Computed values

| Crystal | Space group | System | Theory | Result |
|---|---|---|---|---|
| Cu3Ag7 (110) | P4/mmm | 8.1 Å film | EAM (force field) | surface energy 1.0 J m-2 |
| MoTi | Pm-3m | - | EAM (force field) | mixing energy relative to Mo and Ti in the Im-3m structure 40.75 meV atom⁻¹ |